{"formula": "MnNaRb2H6", "sg": "P-3m1", "case": "(11-20) surface plane, 5.9 Å slab", "xc": "rev-vdW-DF2", "net magnetic moment [μB/atom]": 0.20}
{"formula": "AlGa6Sb7", "sg": "P1", "case": "cadmium dopant on a gallium site (Cd_Ga) (site 5 of 6), 1/12 substitution", "xc": "PBEsol", "lattice constant a [Å]": 4.339, "lattice constant b [Å]": 9.727, "lattice constant c [Å]": 10.61, "mean distance from the doped site to its 4 nearest neighbours [Å]": 2.740, "change in volume per atom [%]": 0.924}
{"formula": "B6As5Sb", "sg": "Pm", "case": "neutral arsenic vacancy (V_As) (site 4 of 5), 48-atom supercell", "xc": "PBEsol", "net spin moment of the cell [μB]": 1, "largest spin moment on one atom [μB]": 0.157}
{"formula": "Zn3Mg4", "sg": "P63/m", "case": "(0001) surface plane, 9.2 Å slab", "xc": "r2SCAN+D3(BJ)-ATM", "density of states within about 0.2 eV of the Fermi level [states/eV per atom]": 0.322}
{"formula": "Cu3Pd4Pt", "sg": "Pmma", "case": "neutral copper-on-platinum antisite (Cu_Pt), 32-atom supercell, referenced to the pure elements", "xc": "PET-MAD-S 1.6 (machine-learned potential)", "formation energy [eV]": -0.02}
{"formula": "YSc4In3N8", "sg": "Pm", "case": "P substituting for N (site 5 of 8), 1 in 16", "xc": "DD-r2SCANH", "calculated widest gap near the Fermi level [eV]": 1.949, "calculated gap between filled and empty levels [eV]": 1.949}
{"formula": "Ir2TaScCa", "sg": "I-4m2", "xc": "PBEsol", "lowest optical phonon at the zone centre (negative if imaginary) [cm⁻¹]": 109.4}
{"formula": "MoMnGaC", "sg": "P-3m1", "case": "Cd substituting for Ga, 1 in 8", "xc": "r²SCAN", "density of states within about 0.4 eV of the Fermi level [states/eV per atom]": 0.420, "spin polarisation near the Fermi level [%]": -20.92, "net spin moment of the cell [μB]": 19.69, "largest spin moment on one atom [μB]": 2.664}
{"formula": "Zn2MgSe2Te", "sg": "Cm", "xc": "MS0", "remark": "doubtful: it includes the strain energy of another functional's geometry", "formation energy [eV/atom]": -0.81}
{"formula": "Zn2MnBa2As2O2", "sg": "I4/mmm", "case": "neutral barium-on-manganese antisite (Ba_Mn), 36-atom supercell", "xc": "HSE06", "density of states within about 0.4 eV of the Fermi level [states/eV per atom]": 0.095, "spin polarisation near the Fermi level [%]": -4.51, "net spin moment of the cell [μB]": 14.03, "largest spin moment on one atom [μB]": 3.871}
{"formula": "InGa3As3Bi", "sg": "Cm", "xc": "r2SCAN-L", "density of states within about 0.4 eV of the Fermi level [states/eV per atom]": 0.159}
{"formula": "HgPH3", "sg": "P21/m", "case": "freestanding sheet, 2 monolayers", "xc": "HSE06", "ionization energy [eV]": 5.27}
{"formula": "Al3InN4", "sg": "Pm", "case": "carbon dopant on a nitrogen site (C_N) (site 2 of 8), 1/16 substitution", "xc": "r2SCAN+D4", "net spin moment of the cell [μB]": 1, "largest spin moment on one atom [μB]": 0.449}
{"formula": "AuRbS2", "sg": "P4/mbm", "xc": "PET-MAD-S 1.6 (machine-learned potential)", "bulk modulus [GPa]": 29}
{"formula": "Zr5Se3S", "sg": "Cm", "xc": "MACE-MPA-0 (machine-learned potential)", "transverse speed of sound in a polycrystal [km/s]": 2.532, "elastic Debye temperature [K]": 300.5}
{"formula": "RhLa3Se2", "case": "thin (001)-oriented layer, ≈9-Å-thick layer, indices in the ordered crystal's lattice basis", "xc": "PBEsol", "work function [eV]": 2.84}
{"formula": "Nb4GaC2P", "sg": "P-6m2", "case": "Sn substituting for Ga, 1 in 4", "xc": "r²SCAN", "substitution energy [eV]": 0.44}
{"formula": "CuIrBa2", "sg": "R3m", "case": "neutral iridium vacancy (V_Ir), 28-atom supercell", "xc": "r²SCAN", "density of states within about 0.4 eV of the Fermi level [states/eV per atom]": 0.657}
{"formula": "Sn3InAu2", "sg": "P-6m2", "xc": "r²SCAN", "lattice constant a [Å]": 4.384, "lattice constant c [Å]": 18.02}
{"formula": "HgGeSe", "sg": "Pmn21", "case": "(110) surface plane, 16.6 Å slab", "xc": "HSE06", "calculated smallest direct gap [eV]": 0.990}
{"formula": "Ni2KTe2", "sg": "Fmmm", "xc": "PBEsol", "volume [Å³/atom]": 23.0}
{"formula": "CrLaAs2", "sg": "R-3m", "case": "(11-20) surface plane, 8.0 Å slab", "xc": "PBEsol+DMFT", "largest lasting moment of a d shell in the paramagnet [μB]": 3.859, "largest instantaneous moment of a d shell [μB]": 4.019}
{"formula": "Al3CuFe2", "sg": "P4/mmm", "xc": "PBEsol", "net magnetic moment [μB/atom]": 0.05}
{"formula": "PdTiGe", "sg": "P31m", "case": "vanadium dopant on a titanium site, 1/9 substitution", "xc": "r²SCAN", "substitution energy [eV]": 1.29}
{"formula": "Ni2Pd2TiZr2As4", "sg": "Pm", "xc": "r²SCAN", "mean distance from Zr to its 10 nearest neighbours [Å]": 2.834}
{"formula": "AlCo2YC", "sg": "Cmcm", "case": "hafnium dopant on an yttrium site (Hf_Y), 1/6 substitution", "xc": "PBEsol", "density of states within about 0.4 eV of the Fermi level [states/eV per atom]": 0.604}
{"formula": "fluorite-type Sn2Pt", "case": "antimony dopant on a tin site (Sb_Sn), 1/16 substitution", "xc": "LDA", "substitution energy [eV]": 0.48}
{"formula": "In3Al3PSb5", "sg": "P3m1", "case": "neutral In-on-Al antisite (site 3 of 3), 36-atom cell, from the pure elements", "xc": "r²SCAN", "formation energy [eV]": 0.04}
{"formula": "NiSiP2", "sg": "P-4m2", "case": "neutral phosphorus vacancy (V_P), 32-atom supercell, referenced to the pure elements", "xc": "HSE06", "remark": "doubtful: it includes the strain energy of another functional's geometry", "formation energy [eV]": 2.78}
{"formula": "BiBaK2H", "sg": "P2/m", "xc": "HSE06", "calculated widest gap near the Fermi level [eV]": 1.011, "calculated gap between filled and empty levels [eV]": 1.011}
{"formula": "beta′-MoO3", "sg": "P21/c", "xc": "r2SCAN+rVV10", "remark": "doubtful: it includes the strain energy of another functional's geometry", "formation energy [eV/atom]": -2.09, "observed": "MoO3 (orthorhombic, Pnma): formation enthalpy -745 kJ/mol (298 K)"}
{"formula": "Rh2TaHf3", "sg": "P4/mmm", "case": "(110) surface plane, 9.2 Å slab", "xc": "TASK", "work function [eV]": 3.85}